DFT results

At the MACE-MPA-0 (machine-learned potential) level, Mg3NiIn3Ge2 in P-62m shows an energy of formation of -0.11 eV per atom. At the revTPSS level, GePTe3 in P21/m (remark: doubtful: it includes the strain energy of another functional's geometry) shows an energy of formation of 0.05 eV per atom. At the MACE-MPA-0 (machine-learned potential) level, Sc3ZnN in R-3c shows an energy of formation of -1.00 eV per atom. At the HSE06 level, Y5Pd4In in P4/mmm (remark: doubtful: it includes the strain energy of another functional's geometry) shows an energy of formation of -0.95 eV per atom. According to LDA, Ni3InAl2 in P4/mmm (remark: doubtful: it includes the strain energy of another functional's geometry) has an energy of formation of -0.49 eV per atom. At the LDA level, Zn2Sn2P3As in C2 (remark: doubtful: it includes the strain energy of another functional's geometry) shows an energy of formation of -0.17 eV per atom. According to HSE06, TiPtCu4 in F-43m has an energy of formation of -0.28 eV per atom. According to PBEsol, Y4Zn3Ga in R-3m has an energy of formation of -0.44 eV per atom. According to r2SCAN, Y8C2Se3S in C2/m has an energy of formation of -1.41 eV per atom. According to PBEsol, YScCSe in R3m has an energy of formation of -1.16 eV per atom. According to GAM, ScInN2 in Pmc21 has an energy of formation of -0.39 eV per atom. According to PBEsol, Ba3SrLa2O6 in C2 has an energy of formation of -2.78 eV per atom. According to r2SCAN, pyrochlore-type Sc2Si2O7 has an energy of formation of -3.41 eV per atom. According to LDA, MgHg2STeSe in Cm (remark: doubtful: it includes the strain energy of another functional's geometry) has an energy of formation of -0.56 eV per atom. According to PBEsol, Pb4SnSeTe4 in R-3m has an energy of formation of -0.39 eV per atom. At the r²SCAN+rVV10 level, Rh4Cu2Ag3 in Immm (remark: doubtful: it includes the strain energy of another functional's geometry) shows an energy of formation of 0.24 eV per atom. According to vdW-DF-cx, CsRbCd2SbAs in Imm2 (remark: doubtful: it includes the strain energy of another functional's geometry) has an energy of formation of -0.50 eV per atom. According to HSE06, LaPdSb2 in P4/nmm (remark: doubtful: it includes the strain energy of another functional's geometry) has an energy of formation of -1.06 eV per atom. At the HSE06 level, RbLaTl2Br6 in R3 shows an energy of formation of -1.71 eV per atom. At the r²SCAN+rVV10 level, Ca4HfPtO8 in P2/m (remark: doubtful: it includes the strain energy of another functional's geometry) shows an energy of formation of -2.97 eV per atom. At the PBEsol level, PbSn4Se5 in C2/m shows an energy of formation of -0.47 eV per atom. At the r²SCAN+SOC level, YHf2N3 in P-3m1 shows an energy of formation of -1.94 eV per atom. According to r2SCAN, ScAsTe in Pnma has an energy of formation of -1.12 eV per atom. According to PBEsol, Cr2Mn3Al in P4/mmm has an energy of formation of -0.16 eV per atom.